First-principles data

amorphous In-Ga-Zn oxide (In:Ga:Zn = 3:1:1), O atom (bonded to 3 In; 3.05 Å from the defect) at an O vacancy holding one H (charge +1; as H on metal; the missing O was bonded to 4 In; nearest metals In at 2.1 Å, In at 2.3 Å, In at 2.3 Å, In at 2.5 Å and In at 3.1 Å) | r2SCAN (remark: not checked against measurements; a learned potential made the glass; without the cell's charged background, about 0.2 eV higher per unit of positive charge; with the core hole its sign may differ) | ΔE_B(O 1s, initial state) with respect to the pristine-film O average: -0.92 eV | O 1s BE shift (initial state only, same atom, defective minus pristine): 0.01 eV
glassy Ga2O3, O atom (bonded to 3 Ga; 3.05 Å from the defect) at an O vacancy with one H 2.1 Å away (charge -1; as H on metal; the missing O was bonded to 3 Ga; the metals nearest to the vacant site are Ga at 1.4 Å, Ga at 1.6 Å, Ga at 2.2 Å, Ga at 3.2 Å and Ga at 3.6 Å) | r2SCAN (remark: not checked against measurements; a learned potential made the glass; metals trap two of the electrons; without the cell's charged background, about 0.2 eV higher per unit of positive charge; with the core hole its sign may differ) | ΔE_B(O 1s, initial state) with respect to the pristine-film O average: 0.03 eV | O 1s BE shift (initial state only, same atom, defective minus pristine): -0.02 eV
amorphous In-Ga oxide (In:Ga = 1:5), O atom (bonded to 3 Ga; 3.08 Å from the defect) at interstitial H (charge -1; as a hydroxyl; nearest metals Ga at 2.2 Å, Ga at 2.4 Å, In at 2.7 Å, In at 3.0 Å and Ga at 3.2 Å) | r2SCAN (remark: not checked against measurements; a learned potential made the glass; metals trap two of the electrons, and in HSE06 such forms are almost never as stable as charge +1; includes a lasting rearrangement of the glass; without the cell's charged background, about 0.2 eV higher per unit of positive charge; with the core hole its sign may differ) | ΔE_B(O 1s, initial state) with respect to the pristine-film O average: 0.42 eV | O 1s BE shift (initial state only, same atom, defective minus pristine): -0.10 eV
amorphous Ga-Zn-O with Ga:Zn = 5:1, O atom (of a hydroxyl; neighbours Ga at 1.86 Å (which has 4 O), Ga at 1.89 Å (4 O); H at 1.001 Å; 1.0 Å from the defect) at an O vacancy holding two H (charge +2; as one H on metal and a hydroxyl; the missing O was bonded to 3 Ga; nearest metals Ga at 1.6 Å, Ga at 2.6 Å, Ga at 3.0 Å, Ga at 3.3 Å and Ga at 3.3 Å) | r2SCAN (remark: not checked against measurements; a learned potential made the glass; without the cell's charged background, about 0.2 eV higher per unit of positive charge; with the core hole its sign may differ) | ΔE_B(O 1s, initial state) with respect to the pristine-film O average: 1.07 eV | O 1s BE shift (initial state only, same atom, defective minus pristine): 1.34 eV
amorphous phase of In-Ga-Zn-O with 3:2:1 cation stoichiometry, O atom (bonded to 1 In, 1 Ga and 1 Zn; 3.31 Å from the defect) at an O vacancy (charge +2; the missing O was bonded to 1 In, 1 Ga and 1 Zn; nearest metals In at 2.2 Å, Ga at 2.5 Å, Zn at 2.7 Å, Zn at 2.7 Å and In at 3.5 Å) | r2SCAN (remark: not checked against measurements; a learned potential made the glass; without the cell's charged background, about 0.2 eV higher per unit of positive charge; with the core hole its sign may differ) | ΔE_B(O 1s, initial state) with respect to the pristine-film O average: 0.25 eV | O 1s BE shift (initial state only, same atom, defective minus pristine): -0.04 eV
amorphous phase of In-Ga-Zn-O with 5:1:6 cation stoichiometry, O atom (bonded to 3 In and 1 Ga; 2.61 Å from the defect) at an O vacancy holding one H (charge -1; as H on metal; the missing O was bonded to 2 In and 1 Ga; nearest metals Ga at 1.6 Å, In at 1.7 Å, In at 2.4 Å, Zn at 3.3 Å and Zn at 3.7 Å) | r2SCAN (remark: not checked against measurements; a learned potential made the glass; it may ionize in a larger cell; metals trap two of the electrons, and in HSE06 such forms are almost never as stable as charge +1; without the cell's charged background, about 0.2 eV higher per unit of positive charge; with the core hole its sign may differ) | ΔE_B(O 1s, initial state) with respect to the pristine-film O average: -0.34 eV | O 1s BE shift (initial state only, same atom, defective minus pristine): -0.03 eV
amorphous phase of In-Ga-Zn-O with 5:1:3 cation stoichiometry, O atom (bonded to 1 In, 1 Ga and 2 Zn; 3.17 Å from the defect) at an O vacancy holding one H (charge -1; as H on metal; the missing O was bonded to 2 In and 2 Zn; nearest metals Zn at 1.7 Å, Zn at 2.0 Å, In at 2.3 Å, In at 2.4 Å and Ga at 3.5 Å) | r2SCAN (remark: not checked against measurements; a learned potential made the glass; it may ionize in a larger cell; metals trap two of the electrons, and in HSE06 such forms are almost never as stable as charge +1; without the cell's charged background, about 0.2 eV higher per unit of positive charge; with the core hole its sign may differ) | ΔE_B(O 1s, initial state) with respect to the pristine-film O average: 0.97 eV | O 1s BE shift (initial state only, same atom, defective minus pristine): 0.14 eV
amorphous In-Ga-O with In:Ga = 2:1, O atom (bonded to 3 In and 1 Ga; to 3 In without the defect; 2.63 Å from the defect) at interstitial H (charge -1; as H on metal; nearest metals In at 1.8 Å, In at 2.0 Å, Ga at 2.7 Å, In at 3.5 Å and In at 3.6 Å) | r2SCAN (remark: not checked against measurements; a learned potential made the glass; usually not the lowest form at this charge; includes a lasting rearrangement of the glass; without the cell's charged background, about 0.2 eV higher per unit of positive charge; with the core hole its sign may differ) | ΔE_B(O 1s, initial state) with respect to the pristine-film O average: -0.11 eV | O 1s BE shift (initial state only, same atom, defective minus pristine): -0.24 eV
amorphous In-Zn-O with In:Zn = 1:3, O atom (bonded to 4 Zn; 2.77 Å from the defect) at interstitial H (charge -1; as H on metal; nearest metals Zn at 1.6 Å, Zn at 1.9 Å, In at 2.2 Å, Zn at 3.0 Å and Zn at 3.1 Å) | r2SCAN (remark: not checked against measurements; a learned potential made the glass; usually not the lowest form at this charge; without the cell's charged background, about 0.2 eV higher per unit of positive charge; with the core hole its sign may differ) | ΔE_B(O 1s, initial state) with respect to the pristine-film O average: -0.26 eV | O 1s BE shift (initial state only, same atom, defective minus pristine): -0.04 eV
amorphous phase of In-Ga-Zn-O with 1:2:1 cation stoichiometry, O atom (bonded to 1 In, 2 Ga and 1 Zn; 3.93 Å from the defect) at interstitial H (charge +1; as a hydroxyl; nearest metals Ga at 2.4 Å, Ga at 2.5 Å, Zn at 2.9 Å, In at 3.1 Å and Ga at 3.2 Å) | r2SCAN (remark: not checked against measurements; a learned potential made the glass; without the cell's charged background, about 0.2 eV higher per unit of positive charge; with the core hole its sign may differ) | ΔE_B(O 1s, initial state) with respect to the pristine-film O average: 0.12 eV | O 1s BE shift (initial state only, same atom, defective minus pristine): 0.03 eV
amorphous phase of In-Ga-Zn-O with 1:3:6 cation stoichiometry, O atom (bonded to 2 Ga and 2 Zn; 3.25 Å from the defect) at an O vacancy (charge +2; the missing O was bonded to 1 Ga and 3 Zn; nearest metals Zn at 1.7 Å, Ga at 2.3 Å, Ga at 2.6 Å, Zn at 2.8 Å and Zn at 2.8 Å) | r2SCAN (remark: not checked against measurements; a learned potential made the glass; includes a lasting rearrangement of the glass; without the cell's charged background, about 0.2 eV higher per unit of positive charge; with the core hole its sign may differ) | ΔE_B(O 1s, initial state) with respect to the pristine-film O average: 0.75 eV | O 1s BE shift (initial state only, same atom, defective minus pristine): -0.30 eV
amorphous In-Zn-O with In:Zn = 5:1, O atom (bonded to 4 In; 3.69 Å from the defect) at an O vacancy holding one H (charge +1; as H on metal; the missing O was bonded to 3 In and 1 Zn; nearest metals In at 1.8 Å, In at 2.0 Å, Zn at 2.2 Å, In at 2.4 Å and In at 3.4 Å) | r2SCAN (remark: not checked against measurements; a learned potential made the glass; includes a lasting rearrangement of the glass; without the cell's charged background, about 0.2 eV higher per unit of positive charge; with the core hole its sign may differ) | ΔE_B(O 1s, initial state) with respect to the pristine-film O average: 0.17 eV | O 1s BE shift (initial state only, same atom, defective minus pristine): -0.01 eV
amorphous phase of In-Ga-Zn-O with 2:3:1 cation stoichiometry, O atom (bonded to 1 In, 2 Ga and 1 Zn; 3.41 Å from the defect) at an O vacancy (charge 0; the missing O was bonded to 1 In, 1 Ga and 2 Zn; nearest metals Ga at 1.3 Å, Zn at 1.8 Å, Zn at 1.9 Å, In at 2.4 Å and In at 3.3 Å) | r2SCAN (remark: not checked against measurements; a learned potential made the glass; with the core hole its sign may differ) | ΔE_B(O 1s, initial state) with respect to the pristine-film O average: 0.54 eV | O 1s BE shift (initial state only, same atom, defective minus pristine): -0.13 eV
amorphous In-Ga-Zn oxide (In:Ga:Zn = 2:1:3), O atom (of a hydroxyl; neighbours Zn at 2.00 Å (which has 4 O), In at 2.16 Å (6 O), In at 2.29 Å (5 O); H at 1.010 Å; 1.01 Å from the defect) at interstitial H (charge -1; as a hydroxyl; nearest metals Zn at 2.5 Å, Zn at 2.6 Å, Zn at 2.6 Å, Ga at 2.7 Å and In at 2.7 Å) | r2SCAN (remark: not checked against measurements; a learned potential made the glass; it may ionize in a larger cell; metals trap two of the electrons, and in HSE06 such forms are almost never as stable as charge +1; without the cell's charged background, about 0.2 eV higher per unit of positive charge; with the core hole its sign may differ) | ΔE_B(O 1s, initial state) with respect to the pristine-film O average: -0.04 eV | O 1s BE shift (initial state only, same atom, defective minus pristine): -0.01 eV
amorphous Ga-Zn-O with Ga:Zn = 1:1, O atom (bonded to 3 Zn; to 1 Ga and 2 Zn without the defect; 3.20 Å from the defect) at an O vacancy holding two H (charge 0; as two H on metals; the missing O was bonded to 2 Ga and 1 Zn; nearest metals Ga at 1.7 Å, Ga at 2.9 Å, Ga at 3.1 Å, Zn at 3.6 Å and Ga at 3.7 Å) | r2SCAN (remark: not checked against measurements; a learned potential made the glass; includes a lasting rearrangement of the glass; with the core hole its sign may differ) | ΔE_B(O 1s, initial state) with respect to the pristine-film O average: -0.62 eV | O 1s BE shift (initial state only, same atom, defective minus pristine): -0.34 eV
amorphous phase of In-Ga-Zn-O with 1:1:2 cation stoichiometry, O atom (bonded to 1 Ga and 3 Zn; 3.04 Å from the defect) at interstitial H (charge +1; as a hydroxyl; nearest metals Ga at 2.5 Å, Zn at 2.6 Å, Ga at 2.7 Å, In at 2.7 Å and In at 2.8 Å) | r2SCAN (remark: not checked against measurements; a learned potential made the glass; includes a lasting rearrangement of the glass; without the cell's charged background, about 0.2 eV higher per unit of positive charge; with the core hole its sign may differ) | ΔE_B(O 1s, initial state) with respect to the pristine-film O average: 0.76 eV | O 1s BE shift (initial state only, same atom, defective minus pristine): 0.22 eV